crystal, space group, functional, formation energy [eV/atom]
SrPd3P, #8, r2SCAN, -0.85
LaYSc2, #38, r2SCAN, 0.07